RuO2 in P42/mnm, -0.5% uniaxial strain along [001] by PW91 -> D(E) averaged from about 0.2 eV below to about 0.2 eV above EF 0.595 states/eV per atom, energy relative to the unstrained structure 0.340 meV atom⁻¹, uniaxial stress (tension positive) -1.968 GPa
Sn3AgAu in C2, monoclinic by WC -> D(E) averaged from about 0.2 eV below to about 0.2 eV above EF 0.378 states/eV per atom
BiSi3 in Im-3m, cubic, +2% (001) biaxial strain by r2SCAN -> D(E) averaged from about 0.2 eV below to about 0.2 eV above EF 0.536 states/eV per atom, energy relative to the unstrained structure 9.793 meV atom⁻¹, average in-plane stress (tensile positive) 3.664 GPa
BaSrTa2O6 in Amm2 by r2SCAN -> D(E) averaged from about 0.2 eV below to about 0.2 eV above EF 0.235 states/eV per atom
A15 V3Ge, same cell size and shape as V3Si by rVV10 -> D(E) averaged from about 0.2 eV below to about 0.2 eV above EF 1.541 states/eV per atom, maximum atom-resolved spin moment 0.000 Bohr magnetons
WMoO5 in Amm2, orthorhombic by PBE -> D(E) averaged from about 0.2 eV below to about 0.2 eV above EF 0.328 states/eV per atom
LuRuB in P-62m, +2% biaxial strain in the (0001) plane, other dimensions held by PBEsol (remark: doubtful) -> D(E) averaged from about 0.2 eV below to about 0.2 eV above EF 0.784 states/eV per atom, energy relative to the unstrained structure 13.32 meV atom⁻¹
Sn3Ge4C in P3m1, -2.25% biaxial strain in the (10-10) plane, other dimensions held by revPBE (remark: doubtful) -> D(E) averaged from about 0.2 eV below to about 0.2 eV above EF 0.111 states/eV per atom